DFT results

silver tetrachloroaurate (C2/c), sheet, 1 layer by PET-MAD-S 1.6+D3(BJ) (machine-learned potential) → cleavage energy 0.25 J/m²
BiTe2Br4 (P-1), Sb at the Te position (site 2 of 2), 1 in 8 by rVV10 → total magnetization of the cell 1 μ_B, maximum spin magnetic moment on a single atom 0.256 μ_B
MoN (P63/mmc), Fe substituting for Mo (site 2 of 2), 1 in 16 by BEEF-vdW → substitutional energy 1.00 eV
HfTiV2Se8, neutral Hf-on-V antisite in a sheet, 36-atom cell by r2SCAN → mean density of states in a window of roughly ±0.4 eV centred on EF 0.357 states/eV per atom
Y4Ag4Se3STe4 (Cm) by HSE06 → computed band gap 2.36 eV
CoCu2Al (C2/m) by PBEsol → magnetization M 0.13 Bohr magnetons per atom
NbW2Se6 (Cm) by r2SCAN → mean density of states in a window of roughly ±0.4 eV centred on EF 0.359 states/eV per atom
CoCr2SSe3 (P1), neutral Se vacancy (site 3 of 3), 28-atom cell, from the pure elements by r2SCAN (remark: doubtful: it includes the strain energy of another functional's geometry) → formation energy E_f 2.18 eV
(100) Al3B2As5 surface (I-4m2), 3.7 Å film by r2SCAN → surface energy per unit area 0.63 J/m²
MgZn3Bi2Sb2N8 (P1) by HSE06 → computed band gap 1.59 eV
Sc5SeS4 (R-3m) by r2SCAN+SOC → mean density of states in a window of roughly ±0.4 eV centred on EF 0.547 states/eV per atom
(110) L21 DyAg2In surface, 4.9 Å film by PBEsol+SOC (remark: doubtful) → mean density of states in a window of roughly ±0.2 eV centred on EF 1.857 states/eV per atom
ZrNiCu4 (F-43m) by HSE06 → mean density of states in a window of roughly ±0.4 eV centred on EF 0.341 states/eV per atom, arithmetic mean of the Voigt and Reuss shear moduli 47.56 GPa, E_Hill 128.8 GPa, elastic constant C11 225.2 GPa, elastic constant C12 107.8 GPa, elastic constant C44 41.30 GPa
Ti2Nb4N3 (Cm), Sb at the Nb position (site 3 of 3), 1 in 12 by r2SCAN → mean density of states in a window of roughly ±0.4 eV centred on EF 0.432 states/eV per atom
ZrTiSe3Te (P3m1), neutral Te vacancy defect, 54-atom cell, from the pure elements by PET-MAD-S 1.6 (machine-learned potential) (remark: doubtful: it includes the strain energy of another functional's geometry) → formation energy E_f 1.20 eV
niobium monoarsenide (I41md), Pt at the As position, 1 in 18 by PBEsol (remark: doubtful) → substitutional energy 2.63 eV
CsPbBiCl6 (P312), (11-20) surface, 14.6 Å film by PBEsol+D3(BJ) → conduction band minimum below the vacuum level 3.31 eV
Ba5La3S8 (R-3m), Cl at the S position (next to 4 Ba and 2 La), 1 in 16 by r2SCAN → a-axis length 8.699 Å, lattice constant c 21.66 Å, average of the 6 shortest interatomic distances from the doping site 3.167 Å, atomic volume change ΔΩ/Ω0 -0.152 %
RhPCl2, Te at the P position in a sheet, 1 in 9 by MS1 (remark: doubtful) → conduction band minimum below the vacuum level 5.30 eV
(010) In2PSb surface (P21/m), 11.0 Å film by r2SCAN+D3(BJ) (remark: doubtful: it includes the strain energy of another functional's geometry) → surface energy per unit area 0.58 J/m²
monoclinic HfO2 (P21/c), Rh substituting for Hf, 1 in 8 by HSE06 → computed max. energy gap near EF 2.005 eV, computed energy of the lowest unoccupied state relative to the highest occupied state 2.005 eV, total magnetization of the cell 1 μ_B, maximum spin magnetic moment on a single atom 0.542 μ_B [expt.: undoped HfO2 (monoclinic, P21/c): band gap = 5.8 eV]
ZnSn3Te4 (P4/mmm) by r2SCAN → computed band gap 0.00 eV
(11-20) Hf2TiVN4 surface (R-3m), 4.6 Å film by SevenNet-l3i5 (machine-learned potential) → surface energy per unit area 2.53 J/m²
MgCdSe2 (Cm), (010) surface, 6.4 Å film by LDA → ionization energy 6.00 eV
MgZn6S7 (R3m), N at the S position (site 7 of 7), 1 in 21 by r2SCAN+D4 → substitutional energy 3.27 eV
(11-20) InAl3As2Sb2 surface (R3m), 6.4 Å film by LDA (remark: doubtful: it includes the strain energy of another functional's geometry) → surface energy per unit area 0.74 J/m²
Y2TeS (R3m), (11-20) surface, 4.0 Å film by HSE06 → mean density of states in a window of roughly ±0.2 eV centred on EF 0.607 states/eV per atom
Mg3Sc2Au2Zn (P-4m2), neutral Sc vacancy defect, 32-atom cell, from the pure elements by MS-B86bl (remark: doubtful: it includes the strain energy of another functional's geometry) → formation energy E_f 0.85 eV
orthorhombic cadmium diphosphide, Ti at the Cd position, 1 in 8 by PBEsol → total magnetization of the cell 2 μ_B, maximum spin magnetic moment on a single atom 1.198 μ_B
Mn2Fe7Co (P1) by PBEsol → mean density of states in a window of roughly ±0.4 eV centred on EF 1.118 states/eV per atom, spin polarization around the Fermi energy 26.46 %, maximum spin magnetic moment on a single atom 2.300 μ_B, energy of mixing ΔE_mix (reference states: MnFe4 and MnCo4, both in space group C2/m) -4.633 meV atom⁻¹
Rh3PtGa2 (P2/m), neutral Rh vacancy defect (12-fold site), 24-atom cell, from the pure elements by PBEsol → formation energy E_f 1.31 eV
(110) HfZr4Zn5 surface (P4/mmm), 4.6 Å film by r2SCAN → mean density of states in a window of roughly ±0.2 eV centred on EF 0.755 states/eV per atom